Calculated properties

Al3Mn4Zn (space group No. 139)
functional: DFT-PBEsol
mixing enthalpy with respect to P4/mmm MnAl and P4/mmm MnZn: 1.522 meV/atom
νH: 0.252
aggregate compressional wave velocity VP: 6.507 km s⁻¹
isotropic aggregate VS: 3.749 km s⁻¹
Debye temperature from elastic constants: 530.6 K